Computed values

MnBi2Te4, sheet; vdW-DF-cx; IP 4.67 eV